Simulation summary

orthorhombic Te₂Ta₂Se₉ (Fdd2) by r2SCAN -> hole eff. mass (directional harmonic avg.) 0.813 m_0
Ca2InMnO5 (Ima2) by r2SCAN -> magnetization M 0.44 μB/atom